OH-functionalized amorphous SiO2 at 4.1 OH/nm², etch step (*O)2SiF2 + CHF3(g) → (*O)SiF3 + *OCHF2 (CHF3 breaking the Si-O back bond; once the site has reacted with 1 HF), 1.45 nm² slab cell, reaction at the Si with starting bonds of 1.57 and 1.58 Å to F and 1.60 and 1.61 Å to O, of which the 1.61 Å one is cleaved; rev-vdW-DF2//r²SCAN+rVV10 (remark: not checked against measurements; one patch of a glass that a learned potential made; one site of one small amorphous model; the surface is metastable, as it has a lower form); E_ads = E(surface + reactant) − E(surface) − E(reactant): -0.35 eV; energy change on forming the product from the separated reactants: -0.34 eV; energy of reaction from isolated reactants to product at the most favorable site sampled: -0.53 eV
hydrogen-covered silicon (111) surface, reaction Ge2H6(g) + H* → GeH3* + GeH4(g) (exchange with a surface group; the molecule's Ge atom gives one of its own H atoms to the leaving group, and takes the surface's) at a surface Si atom, 1.15 nm² surface cell; ωB97M-V//r²SCAN+rVV10 with a CCSD(T) cluster correction (remark: not checked against measurements); adsorption energy before reaction, E(adsorbed) − E(separated): -0.28 eV; E(separated products) − E(separated reactants): -0.21 eV; reaction energy ΔE, separated reactants → adsorbed products (before desorption): -0.42 eV; energy cost of desorbing the gaseous product from the surface: 0.21 eV